Zn₂AuCu in I4/mmm | DFT (r2SCAN) | Zn quadrupolar coupling magnitude: 2.03 MHz | position of the highest-frequency peak in the zinc NQR spectrum: 0.610 MHz
Pt₉La₂Sr in R3̄m | DFT (r2SCAN) | La quadrupolar coupling magnitude: 9.92 MHz | position of the highest-frequency peak in the lanthanum NQR spectrum: 2.13 MHz
HgAg₂SeBr₂ in Cmc2₁ | r²SCAN+rVV10 | Br quadrupolar coupling magnitude: 42.2 MHz | position of the highest-frequency peak in the bromine NQR spectrum: 23.5 MHz
CrMgN₂ in Pna2₁ | DFT (r2SCAN) | Cr quadrupolar coupling magnitude: 3.37 MHz | position of the highest-frequency peak in the chromium NQR spectrum: 1.87 MHz
In₃Pd₄Ca in P4/mmm | DFT (r2SCAN) | Pd quadrupolar coupling magnitude: 31.6 MHz | position of the highest-frequency peak in the palladium NQR spectrum: 8.90 MHz
Li₂KAsSe₄ in I4̄2m | r²SCAN+rVV10 | Li quadrupolar coupling magnitude: 0.133 MHz | position of the highest-frequency peak in the lithium NQR spectrum: 0.066 MHz | electric field gradient (EFG) V_zz at arsenic nuclei: 0.074 ×10²¹ V/m² | η of the EFG at As: 0.00 | As quadrupolar coupling magnitude: 0.560 MHz | position of the highest-frequency peak in the arsenic NQR spectrum: 0.280 MHz
Zn₂Ni₅GeB₂ in P4/mbm | DFT (r2SCAN) | Ge quadrupolar coupling magnitude: 29.8 MHz | position of the highest-frequency peak in the germanium NQR spectrum: 4.96 MHz | electric field gradient (EFG) V_zz at boron nuclei: -0.69 ×10²¹ V/m² | η of the EFG at B: 0.45 | B quadrupolar coupling magnitude: 0.681 MHz | position of the highest-frequency peak in the boron NQR spectrum: 0.352 MHz
C₆H₂KN₃O₇ in P2₁/m | r²SCAN+rVV10 | H quadrupolar coupling magnitude: 0.191 MHz | position of the highest-frequency peak in the hydrogen NQR spectrum: 0.144 MHz
Au₂ScCa₂ in P4/mbm | DFT (r2SCAN) | Sc quadrupolar coupling magnitude: 13.8 MHz | position of the highest-frequency peak in the scandium NQR spectrum: 2.96 MHz
Mn₂CoS₄ in C2/m | DFT (r2SCAN) | Mn quadrupolar coupling magnitude: 3.69 MHz | position of the highest-frequency peak in the manganese NQR spectrum: 1.10 MHz
InRh₄Ca₂As₃ in P4̄m2 | DFT (r2SCAN) | In quadrupolar coupling magnitude: 223 MHz | position of the highest-frequency peak in the indium NQR spectrum: 37.2 MHz
HfFeTlS₃ in Cmcm | DFT (r2SCAN) | Hf quadrupolar coupling magnitude: 425 MHz | position of the highest-frequency peak in the hafnium NQR spectrum: 85.0 MHz
MoV₆Ge in Cmmm | DFT (r2SCAN) | Ge quadrupolar coupling magnitude: 13.8 MHz | position of the highest-frequency peak in the germanium NQR spectrum: 2.26 MHz
Rh₃NbTa₂ in Pmma | DFT (r2SCAN) | Nb quadrupolar coupling magnitude: 16.5 MHz | position of the highest-frequency peak in the niobium NQR spectrum: 2.71 MHz
MnZnF₆ in R3̄ | r²SCAN+U | Mn quadrupolar coupling magnitude: 1.56 MHz | position of the highest-frequency peak in the manganese NQR spectrum: 0.469 MHz | electric field gradient (EFG) V_zz at fluorine nuclei: 16.1 ×10²¹ V/m² | η of the EFG at F: 0.21
ZnPd₄Ba₂Ge₃ in P4̄m2 | DFT (r2SCAN) | Zn quadrupolar coupling magnitude: 11.8 MHz | position of the highest-frequency peak in the zinc NQR spectrum: 3.54 MHz
AlRh₄Mg₃Y₁₆ in R3m | DFT (r2SCAN) | Al quadrupolar coupling magnitude: 0.739 MHz | position of the highest-frequency peak in the aluminum NQR spectrum: 0.222 MHz
Ba4CaCu2O6(CO3) in Amm2 | r²SCAN+U (remark: Its Cu is formally divalent, but has no moment here. Opposed spins weren't tried, and may lie lower and have a far wider gap, so this state and its values may be false) | Ca quadrupolar coupling magnitude: 1.57 MHz | position of the highest-frequency peak in the calcium NQR spectrum: 0.316 MHz | electric field gradient (EFG) V_zz at carbon nuclei: 3.19 ×10²¹ V/m² | η of the EFG at C: 0.02
Ta2Cr2CoNi in Amm2 | DFT (r2SCAN) | Ni quadrupolar coupling magnitude: 4.48 MHz | position of the highest-frequency peak in the nickel NQR spectrum: 2.32 MHz
ZnSO₄·4H₂O in P2₁/c | r²SCAN+rVV10 | S quadrupolar coupling magnitude: 1.79 MHz | position of the highest-frequency peak in the sulfur NQR spectrum: 0.969 MHz
BaPb2IF5 in P4/nmm | DFT (r2SCAN) | I quadrupolar coupling magnitude: 11.2 MHz | position of the highest-frequency peak in the iodine NQR spectrum: 3.36 MHz
GaCu₂Li₄Ge in P4̄m2 | DFT (r2SCAN) | Ga quadrupolar coupling magnitude: 5.54 MHz | position of the highest-frequency peak in the gallium NQR spectrum: 2.77 MHz | electric field gradient (EFG) V_zz at germanium nuclei: 2.31 ×10²¹ V/m² | η of the EFG at Ge: 0.00 | Ge quadrupolar coupling magnitude: 11.0 MHz | position of the highest-frequency peak in the germanium NQR spectrum: 1.83 MHz
ScLa₂K₃S₆ in C2/m | r²SCAN+rVV10 | Sc quadrupolar coupling magnitude: 1.18 MHz | position of the highest-frequency peak in the scandium NQR spectrum: 0.243 MHz
Ag₄Sc₃Ge₂ in P6̄2m | DFT (r2SCAN) | Ge quadrupolar coupling magnitude: 32.9 MHz | position of the highest-frequency peak in the germanium NQR spectrum: 5.48 MHz